BaSrMgTeO6 in F-43m, #216 | r²SCAN | Ba 5p electron count per atom (filled states) 5.9 | mean energy of the filled barium 5p states measured from the valence band edge -10.01 eV | Te 5s electron count per atom (filled states) 0.6 | mean energy of the filled tellurium 5s states measured from the valence band edge -9.15 eV | Te 5p electron count per atom (filled states) 1.2 | mean energy of the filled tellurium 5p states measured from the valence band edge -5.20 eV
RaSr3Mn4O12 in P-6m2, #187 | HSE | calculated direct band gap 3.46 eV | calculated energy gap including spin-orbit interaction 3.38 eV
Cu5Au5In2 in C2/m, #12 | r²SCAN | ε″ (interband, 3 eV) 8.9 | ε″ (interband, 5 eV) 5.0
Fr2B2S5 in Cmcm, #63 | r2SCAN+rVV10 | calculated direct band gap 2.74 eV | calculated energy gap including spin-orbit interaction 2.73 eV | calculated direct band gap with SOC 2.73 eV
C12H32N2O20P4Sn6 in P-1, #2 | r2SCAN+rVV10 | effective hole mass along a direction 4° from the a axis 3.3 m₀ | hole effective mass at 15° from [01−1] 20 m₀
CuAsTe2 in Pnma, #62 | r2SCAN with spin–orbit coupling | spin-orbit-induced spin splitting in the valence band 0.00 meV | valence-band linear Rashba/Dresselhaus spin-splitting coefficient 0.00 eV Å | spin splitting ΔCB 0.00 meV | conduction-band spin-splitting constant α 0.00 eV Å
La2CoIr4P3 in P-4m2, #115, 193Ir Mössbauer resonance | r²SCAN | average isomer shift relative to Ir metal -0.13 mm/s
Mg5Pt in Cmcm, #63 | r²SCAN | mean net atomic charge of Mg from Bader analysis 0.79 e | mean net atomic charge of Pt from Bader analysis -3.94 e
Ca6Co5O15 in C2, #5 | r2SCAN+U | effective DOS Nv (T = 300 K) 1.6e+21 cm^-3 | energy separation to the next valence band of the same spin 0.00 eV | energy offset to the valence-band maximum of the other spin channel 0.02 eV
TbRuSi in Pnma | r²SCAN | compression modulus 138 GPa
V2Pd2C in R-3m | r²SCAN | plasma energy ħω_p 4.75 eV | RMS Fermi velocity 3.22 ×10⁵ m/s | resistivity–mean free path product (ρλ) 8.15 ×10⁻¹⁶ Ω m² | lowest free-carrier plasma energy 2.86 eV | Drude plasma energy (maximum over directions) 5.46 eV | ρλ along the most favorable axis 6.44 ×10⁻¹⁶ Ω m²
Sc4ZrN4 in I4/m, #87 | r²SCAN | mean Bader atomic volume of scandium 9.8 Å^3 | mean Bader atomic volume of zirconium 20.3 Å^3 | mean Bader atomic volume of nitrogen 14.2 Å^3
La3Al4Sn2 in P-62m, #189 | r²SCAN | La-site Vzz 7.65 ×10²¹ V/m² | η of the EFG at La 0.37 | abs(CQ) for La 38.1 MHz | highest La NQR frequency 8.05 MHz | Sn-site Vzz -17.9 ×10²¹ V/m² | η of the EFG at Sn 0.00
Ba2RhZn in P2_1/m, #11 | r²SCAN | Rh-site Vzz 4.80 ×10²¹ V/m² | η of the EFG at Rh 0.24 | Zn-site Vzz -6.72 ×10²¹ V/m² | η of the EFG at Zn 0.99 | abs(CQ) for Zn 19.8 MHz | highest Zn NQR frequency 5.26 MHz
NaBa2YTe4 in P2/m, #10 | r2SCAN shifted to the HSE06 gap with spin–orbit coupling | calculated blueshift of the absorption onset from the bandgap 0.94 eV | direct-transition absorption onset at α = 10 × 10⁴ cm⁻¹ 2.51 eV | direct contribution to the absorption coefficient at 589 nm 0.56 per μm | ideal solar cell efficiency for a 0.5 μm thick absorber with direct absorption only 11.3 %
K3TlFe2Cl9 in Cm | r2SCAN+U+rVV10 | energy above the hull (EAH) 71 meV per atom | crystallographic density Dx 3.09 g/cm3 | spin-orbit-corrected formation energy per atom -1.538 eV per atom
Sr2PtAl in Amm2, #38 | r²SCAN | maximum ρλ over the transport axes 52.2 ×10⁻¹⁶ Ω m²
La4P2Te in R-3m, #166 | r2SCAN+rVV10 | mean Bader atomic volume of lanthanum 29.3 Å^3 | mean Bader atomic volume of phosphorus 32.7 Å^3 | mean Bader atomic volume of tellurium 41.0 Å^3
NiAlIO6 in P42nm | r²SCAN | me* (DOS) 0.44 m₀ | effective conduction band density of states (300 K) 7.2e+18 cm^-3 | CB1–CB2 separation within the CBM spin channel 0.97 eV | hole mass 21 m₀ | density-of-states mass md* for holes 16 m₀ | effective DOS Nv (T = 300 K) 1.6e+21 cm^-3
Sr3As4 in Fdd2, #43 | r2SCAN+rVV10 | band gap pressure coefficient -26.1 meV/GPa | calculated V(dE_g/dV) 1.13 eV | calculated rate of change of the minimum vertical gap with the natural logarithm of volume 0.77 eV | bulk modulus of elasticity 43.2 GPa
YCo3Al2 in P6/mmm | r²SCAN | mean net atomic charge of Y from Bader analysis 1.65 e | mean net atomic charge of Co from Bader analysis -1.44 e | mean net atomic charge of Al from Bader analysis 1.34 e
Y6In5Al in Cmmm | r²SCAN | orbital-resolved DOS at EF for Y 4d (eV⁻¹ per Y atom) 0.62 | orbital-resolved DOS at EF for In 5s (eV⁻¹ per In atom) 0.053 | orbital-resolved DOS at EF for In 5p (eV⁻¹ per In atom) 0.18 | orbital-resolved DOS at EF for Al 3p (eV⁻¹ per Al atom) 0.20
Y2Ga7 in P-3m1, #164 | r²SCAN | Y 4d electron count per atom (filled states) 2.1 | centre of gravity of the occupied Y 4d states with respect to the Fermi energy -2.61 eV | Ga 4s electron count per atom (filled states) 1.0 | centre of gravity of the occupied Ga 4s states with respect to the Fermi energy -6.66 eV | Ga 4p electron count per atom (filled states) 2.1 | centre of gravity of the occupied Ga 4p states with respect to the Fermi energy -3.88 eV
La2RuSn2 in C2/m, #12 | r²SCAN | calculated band gap 0.0 eV